Simulation summary

Formula & System & Functional & Remark & Isotropic hyperfine coupling constant of ¹⁷⁷Hf [MHz] & Dipolar ¹⁷⁷Hf hyperfine coupling constant T (A∥ = a$_{iso}$ + 2T) [MHz] \\
\hline
baddeleyite-type hafnia & Si–C defect pair (Si$_\text{Hf}$–C$_\text{O}$), charge -1, spin 1/2, on the O site with 4 Hf at a mean 2.20 Å, about C1 symmetry, nucleus: Hf with 6 O at 2.03 to 2.26 Å and 1 C at 2.38 Å, 2.38 Å from the atom with the most spin & DD-PBE0 on HSE06 geometries & this charge is never the stable one; the isotropic part lacks core polarization & 84.8 & 10.0 \\